| Crystal | Space group | Case | Theory | Remark | Volume [Å3/atom] |
|---|---|---|---|---|---|
| W$_{2}$VCN$_{2}$ | Amm2, No. 38 | - | PBEsol | - | 9.6 |
| RbNa2AgS2 | Pnnm | - | HSE06 | - | 29.3 |
| Sn4SSeTe2 | R-3m | - | AM05 | - | 28.0 |
| NiK$_{2}$Sr$_{2}$O$_{2}$Te$_{2}$ | I4/mmm, No. 139 | - | PBEsol | not the ground state | 22.5 |
| Al$_{3}$In$_{4}$As$_{2}$Sb$_{5}$ | R3m, No. 160 | - | PBEsol | - | 30.3 |
| SnHf$_{2}$GeO$_{8}$ | C222, No. 21 | - | vdW-DF | - | 14.1 |
| intermetallic Nb$_{7}$Ir | I4/mmm, No. 139 | - | HSE06 | - | 17.1 |
| NaAlAsH | P63mc | at 12 GPa | HSE06 | - | 15.0 |